Crystal & Space group & System & Functional & Share of the mode's kinetic energy (on a nearby C, the highest in share of 3 such) & Share of the mode's kinetic energy (on a C 1.69 Å from the defect's B) & Share of the mode's kinetic energy (on a nearby C, the 2nd highest in share of 3 such) & Share of the mode's kinetic energy (on a C 1.84 Å from the defect's B) & Share of the mode's kinetic energy (on a C 1.74 Å from the defect's B, the higher in share of 2 such) & Share of the mode's kinetic energy (on a nearby C, the 3rd highest in share of 3 such) \\
\hline
4H-silicon carbide & No. 186 & pair made of substitutional scandium on the silicon site and substitutional boron on the silicon site, 4H polytype, charge -1, Cs symmetry, local vibrational mode: the 2nd highest of 4, mostly of atoms other than the defect's B, in a phonon gap & r2SCAN & 0.22 & 0.17 & 0.11 & 0.07 & 0.05 & 0.04 \\